compound; symmetry; system; method; remark; result
HfCu₂SeS₂; #11; -; PBEsol; -; "hole mass (harmonic mean over directions) 0.425 m_e; median energy of the optical transitions 3.383 eV; energy of mixing from Cu2HfS3 and Cu2HfSe3 in the P21/m structure 9.538 meV/atom"
MgSeO₄; #82; (100) facet, film thickness 5.4 Å; HSE06; doubtful: it includes the strain energy of another functional's geometry; surface energy 0.4 J/m2